First-principles data

- monoclinic K2Li2HfS4 in #12: r2SCAN+rVV10+SOC (remark: doubtful) effective mass of electrons 0.55 m_e
- tetragonal SrPd2GaAl in #119: TM average volume per atom 20 Å3/atom
- trigonal RhCu3Al6 in #156: PET-OMat-S (machine-learned potential) single-crystal elastic constant C44 56.97 GPa, Poisson's ratio ν_H in the Hill approximation 0.268, aggregate compressional wave velocity V_P 6.190 km/s, transverse sound velocity v_t of the polycrystalline aggregate 3.483 km/s, Θ_D (elastic) 466.9 K
- rhombohedral InGa3BP5 in #160: MACE-MPA-0 (machine-learned potential) lowest optical-branch frequency at the BZ center (negative for an imaginary mode) 47.06 1/cm
- orthorhombic BeMg3TeS3 in #38: BEEF-vdW directional harmonic mean hole mass ⟨1/m_h*⟩⁻¹ 0.485 m_e, median energy of optical excitations 6.323 eV
- Ba2ZrTaO6 in Fm-3m: r²SCAN electronic density of states near the Fermi level (within about 0.2 eV) 0.203 states/eV per atom, shear modulus (VRH average) 95.46 GPa, Young's modulus E in the Hill approximation 242.8 GPa, single-crystal elastic constant C11 343.1 GPa, single-crystal elastic constant C12 94.03 GPa, single-crystal elastic constant C44 79.82 GPa
- tetragonal YRhP in #109: HSE12s electronic density of states near the Fermi level (within about 0.2 eV) 0.351 states/eV per atom
- monoclinic MnGeS4 in #12: optB86b-vdW net magnetization 0.5 μB/atom